Simulation summary

cubic Al$_{2}$CuS$_{4}$ [#227] / HSE06 / theoretical band gap: 0.0 eV
CaNi3 [R-3m], (0001) surface / r²SCAN / work function: 2.7 eV
monoclinic VInF$_{4}$ [#15] / r²SCAN+U / largest atomic moment: 1.52 μB / magnetisation: 0.00 T / lead of parallel spins over the best other order: -5 meV per magnetic atom
La3Tl [Pm-3m] / r²SCAN / energy of formation: -0.3 eV per atom
trigonal Ga$_{2}$K$_{2}$Sb$_{2}$O$_{7}$ [#164] / r²SCAN / shear modulus: 22 GPa / Young's modulus: 57 GPa
tetragonal In$_{3}$ScS$_{6}$ [#141] / r²SCAN+rVV10 / bulk modulus: 60 GPa
CuPt-ordered In$_{0.5}$Ga$_{0.5}$P / r²SCAN+rVV10 / density: 4.50 g/cm³ / energy above competing phases: 41 meV/atom / cohesive energy: 3.59 eV/atom
rhombohedral NiGeO$_{3}$ [#148] / PET-OMat corrected by r²SCAN / difference between the largest and the smallest expansion along the cell's axes, from 300 K to 1200 K, in dynamics under a potential corrected by DFT: 2.9 10⁻⁶/K / size of the mean linear thermal expansion from 300 to 1200 K: 10.2 10⁻⁶/K